DFT results

* vacuum-separated HfO2 (001) slab containing 6 cation planes and constructed from the tetragonal structure (space group P42/nmc), 4 adsorbed H2O per face per 25 Å² surface unit cell, indices based on a 3.6 × 3.6 × 5.2 Å unit cell: r2SCAN+rVV10 (remark: not checked against measurements; it may have no barrier to the lower form; only metastable) ⟨M–O⟩ bond length of 2-coordinated surface O atoms 2.02 Å, Bader partial charge averaged over surface oxygen atoms bridging 2 cations -1.27 e, ⟨M–O⟩ bond length of 4-coordinated surface O atoms 2.21 Å, Bader partial charge averaged over surface oxygen atoms bridging 4 cations -1.33 e, mean metal–ligand bond length of surface OH species attached to 2 metal centres 2.23 Å, mean Bader charge of surface μ_2-OH -0.69 e
* vacuum-separated ZrO2 (011) slab containing 8 cation planes and constructed from the non-centrosymmetric orthorhombic structure (space group Pca2_1), polar along c, 1 × (2 N in place of 3 O) on each face of the 38 Å² cell: r2SCAN+rVV10 (remark: not checked against measurements) average M–O_2c bond length on the positive polar face 2.03 Å, average net atomic charge (Bader) of oxygen with 2 cation neighbors at the polarization's positive face -1.33 e